First-principles data

- BaNi2Si [Pmmn]: DFT (r2SCAN) volume 19.8 Å³/atom